Calculated properties

* InGaZnO₄ (amorphous, low density, 5.24 g/cm³), O atom (bonded to 1 In, 2 Ga and 1 Zn; 3.49 Å from the defect) at an O vacancy holding one H (charge +1; as H on metal; the missing O was bonded to 1 Ga and 2 Zn; nearest metals Ga at 1.6 Å, Zn at 2.0 Å, Zn at 2.1 Å, Zn at 3.4 Å and Ga at 3.6 Å): LAK on r2SCAN geometries (remark: such values missed their lab check; a learned potential made the glass) electric quadrupole coupling constant C_Q of the O-17 nucleus 3.51 MHz
* α-quartz SiO₂, Re-on-Si substitution (ReSi), in its lowest form at each charge: DD-r2SCAN (remark: not checked against measurements) (2+/+) CTL above the VBM 2.72 eV, rate of change with pressure of ET − EV for the (+2/+1) level 42 meV/GPa, d[EC − ε(+2/+1)]/dP 87 meV/GPa
* slab model of the monoclinic HfO₂ (011) surface (P21/c, free-standing, 8 cation layers), with 3 H2O taken up on each face per 37 Å² cell: r2SCAN on r2SCAN+rVV10 geometries (remark: the same calculation in r2SCAN+rVV10 missed its lab check) surface energy per unit area (mean of both faces, relative to the crystal and free H2O at 0 K) -0.23 J/m2, ΔE_ads per H₂O vs. the bare slab (exothermic if negative) -1.540 eV
* reaction Ru(C6H6)(chd)* → Ru(cyclo[CH2CHCHCHCHCH])(C6H6)* + H* on Ru(0001) precovered with 10.1 H per nm², 1.59 nm² cell, chd: 1,3-cyclohexadiene: optB88-vdW//rev-vdW-DF2 (remark: the same calculation in rev-vdW-DF2 missed its lab check on clean surfaces' barriers; the search may have missed a lower arrangement of the layer) intrinsic activation energy of the surface step, from the adsorbed reactant 1.04 eV, TS energy shift, covered minus clean surface, gas-referenced 0.20 eV
* diamond cubic Si (space group #227), substitutional Ta (TaSi), charge 0, spin 1/2, about D2d symmetry, nucleus: Si with 4 Si at 2.35 to 2.36 Å, 7.71 Å from the atom with the most spin, mean of 8 alike: DFT-HSE06 (remark: the isotropic part lacks core polarization) A_iso(²⁹Si) -1.63 MHz, A_dip(²⁹Si) (A∥ = A_iso + 2A_dip) 0.08 MHz
* uncharged aqueous species [VOCl(OH)(H₂O)₂], trigonal bipyramidal, doublet: B3LYP-D4/C-PCM with 12 explicit outer waters average bond distance r(V–Cl) 2.390 Å, average V=O bond length 1.593 Å, average V–OH bond length 1.920 Å, average V–OH₂ bond length 2.005 Å, number of H-bonds donated by the solute to the outer waters 5, number of H-bonds accepted by the solute from the outer waters 3